Computed values

Q: What does DFT (PBE) give for C substituting for N (next to 4 Ge) in Ge5SiN8 (R-3m) (1 in 16) (remark: doubtful)?
A: The total spin moment m_s of the cell is 0.120 μB and the largest on-site spin moment is 0.031 μB.

Q: What does DFT (PBE) give for Bi incorporated on the Ti sublattice in TiSi2O6 (No. 21) (1 in 4)?
A: The total spin moment m_s of the cell is 1 μB and the largest on-site spin moment is 0.154 μB.

Q: What does DFT (PBE) give for Cd incorporated on the Tl sublattice (next to 1 As and 3 P) in AlTlPAs (No. 160) (1 in 8) (remark: doubtful)?
A: The total spin moment m_s of the cell is 0.491 μB and the largest on-site spin moment is 0.041 μB.

Task: estimate the PBE+D3(BJ) result for a neutral Bi vacancy (site 3 of 6) in Bi3Te2Se (P3m1) (36-atom cell).
Answer: total spin moment m_s of the cell 0.974 μB and largest on-site spin moment 0.065 μB

Task: estimate the r2SCAN meta-GGA result for a neutral missing Ta atom in sulvanite-type TaCu3S4 (32-atom cell).
Answer: total spin moment m_s of the cell 0.999 μB and largest on-site spin moment 0.122 μB

Task: estimate the r2SCAN meta-GGA result for a neutral missing Cd atom (site 4 of 6) in Cd3SSe2 (No. 8) (36-atom cell) (remark: doubtful: the moment doesn't fit the electron count, so bands are partly filled on this k-mesh).
Answer: total spin moment m_s of the cell 1.24 μB and largest on-site spin moment 0.200 μB

Task: estimate the DFT (PBE) result for a neutral missing As atom (site 2 of 2) in ordered AlP0.25As0.5Sb0.25 (No. 160) (32-atom cell) (remark: doubtful).
Answer: total spin moment m_s of the cell 0.068 μB and largest on-site spin moment 0.006 μB

Task: estimate the PBEsol+D3(BJ) result for Si incorporated on the B sublattice in MgRbBO3 (No. 194) (1 in 6).
Answer: total spin moment m_s of the cell 1 μB and largest on-site spin moment 0.243 μB

Q: What does LDA+U give for a neutral V vacancy in VOCl (Pmmn) (under +1.5% of biaxial strain in the (001) plane, 24-atom cell)?
A: The total spin moment m_s of the cell is 11 μB and the largest on-site spin moment is 1.716 μB.

Task: estimate the WC result for a neutral missing N atom (site 1 of 2) in phenacite-type Ge3N4 (28-atom cell) (remark: doubtful).
Answer: total spin moment m_s of the cell 0.386 μB and largest on-site spin moment 0.091 μB

Task: estimate the HSE03 result for a neutral S-on-W antisite defect in ordered W0.5Mo0.5S0.5Se1.5 (No. 156) (24-atom cell) (remark: doubtful).
Answer: total spin moment m_s of the cell 0.500 μB and largest on-site spin moment 0.105 μB

Task: estimate the DFT-LDA result for a neutral missing Cd atom in CdCl2 (No. 166) (48-atom cell).
Answer: total spin moment m_s of the cell 0.000 μB and largest on-site spin moment 0.000 μB

Task: estimate the r2SCAN meta-GGA result for a neutral Li vacancy in CsLiBr2 (P4/nmm) (32-atom cell) (remark: doubtful).
Answer: total spin moment m_s of the cell 0.014 μB and largest on-site spin moment 0.062 μB

Q: What does r2SCAN meta-GGA give for C incorporated on the N sublattice (next to 3 Al and 3 Y) in AlSc2Y2N5 (No. 160) (20% C) (remark: doubtful)?
A: The total spin moment m_s of the cell is 0.929 μB.

Q: What does DFT (PBEsol) give for Fe incorporated on the Al sublattice (7-fold site) in Al2GaEuAs (No. 156) (1 in 12)?
A: The total spin moment m_s of the cell is 43.55 μB and the largest on-site spin moment is 6.681 μB.

Task: estimate the DFT (PBEsol) result for Bi incorporated on the Mg sublattice in diopside (MgCaSi2O6) (1 in 4).
Answer: total spin moment m_s of the cell 1 μB and largest on-site spin moment 0.302 μB

Q: What does HSE06@PBE give for In incorporated on the Pb sublattice (site 3 of 3) in Pb3ZnO4 (No. 99) (16.7% In)?
A: The total spin moment m_s of the cell is 1 μB and the largest on-site spin moment is 0.171 μB.

Task: estimate the DFT (PBEsol) result for a neutral missing Zn atom in V2ZnO6 (No. 5) (36-atom cell).
Answer: total spin moment m_s of the cell 2 μB and largest on-site spin moment 0.194 μB

Task: estimate the HSE06 hybrid DFT result for Al incorporated on the Sn sublattice in SnPbF4 (No. 20) (1 in 4) (remark: doubtful).
Answer: total spin moment m_s of the cell 0.998 μB

Q: What does vdW-DF-C09 give for As incorporated on the S sublattice in Cu2Sc2Sr3O5S2 (No. 139) (1 in 4) (remark: doubtful)?
A: The total spin moment m_s of the cell is 0.000 μB and the largest on-site spin moment is 0.000 μB.

Q: What does DFT (PBE) give for Ru substituting for Fe (site 1 of 2) in NiFe (Cmmm) (1 in 18) (remark: doubtful)?
A: The total spin moment m_s of the cell is 57.64 μB.

Task: estimate the DFT-LDA result for a neutral N vacancy (site 7 of 8) in Si5GeN8 (Pm) (42-atom cell) (remark: doubtful: the moment doesn't fit the electron count, so bands are partly filled on this k-mesh).
Answer: total spin moment m_s of the cell 0.555 μB and largest on-site spin moment 0.192 μB

Task: estimate the DFT (PBE) result for Ge incorporated on the Al sublattice in ordered In0.5Ga0.25Al0.25P (No. 156) (1 in 4) (remark: doubtful: the moment doesn't fit the electron count, so bands are partly filled on this k-mesh).
Answer: total spin moment m_s of the cell 0.666 μB and largest on-site spin moment 0.085 μB

Q: What does HSE06 hybrid DFT give for Cu incorporated on the Cd sublattice in zinc-blende CdSe (No. 216) (1 in 16) (remark: doubtful)?
A: The total spin moment m_s of the cell is 1 μB.

Q: What does DFT-LDA give for N substituting for O in rutile GeO2 (P42/mnm) (1 in 16)?
A: The total spin moment m_s of the cell is 1 μB and the largest on-site spin moment is 0.534 μB.

Task: estimate the PBE+D3 result for a neutral missing La atom in hexagonal La2O2S (30-atom cell) (remark: doubtful).
Answer: total spin moment m_s of the cell 0.176 μB and largest on-site spin moment 0.164 μB

Task: estimate the RPBE+U result for Cr substituting for Mo in wolframite-type MnMoO4 (P2/c) (1 in 4).
Answer: total spin moment m_s of the cell 2 μB and largest on-site spin moment 3.663 μB

Task: estimate the DFT-LDA result for a neutral W vacancy (site 3 of 4) in W4Se7Te (P3m1) (36-atom cell) (remark: doubtful).
Answer: total spin moment m_s of the cell 0.177 μB and largest on-site spin moment 0.028 μB

Task: estimate the WC result for C substituting for N (site 3 of 6) in GaAlN2 (P1) (1 in 12).
Answer: total spin moment m_s of the cell 0.998 μB and largest on-site spin moment 0.518 μB

Q: What does DFT (PBE) give for a neutral missing Ge atom in GeSi2C3 (No. 156) (24-atom cell) (remark: doubtful)?
A: The total spin moment m_s of the cell is 0.362 μB and the largest on-site spin moment is 0.279 μB.

Task: estimate the optB88-vdW result for As incorporated on the S sublattice (next to 3 Hf) in SnHfS4 (No. 164) (1 in 16) (remark: doubtful).
Answer: total spin moment m_s of the cell 0.303 μB and largest on-site spin moment 0.112 μB

Q: What does DFT (PBEsol) give for vanadium incorporated on the Hf sublattice (site 2 of 2) in ordered Hf0.75Zr0.25O2 (No. 121) (1 in 6)?
A: The total spin moment m_s of the cell is 0.999 μB and the largest on-site spin moment is 0.924 μB.